{"compound": "am-SiO2 with a surface OH concentration of 4.1 per nm²", "system": "surface O atom (bonded to Si, and to Al of the adsorbate; 0.2 Å below the adsorbate-free surface's top heavy atom) beside reacted AlMe2(OiPr) (split into C4H10AlO (on O) and CH3 (on Si)), adsorption density 0.69 nm⁻²", "method": "r²SCAN+rVV10", "remark": "one small patch, and a learned potential made the glass; the surface is metastable, as it has a lower form; other products may be lower", "r(O-Si) [angstrom]": 1.58, "O–Al bond length to the adsorbate [angstrom]": 1.70}